First-principles data

1. Be3CdSe4 (No. 4), arsenic substituting for selenium (As_Se): the study of a defect (r2SCAN+rVV10, along one configuration coordinate) room-temperature linewidth of the acceptor emission band 0.34 eV, defect Huang-Rhys factor S 8.9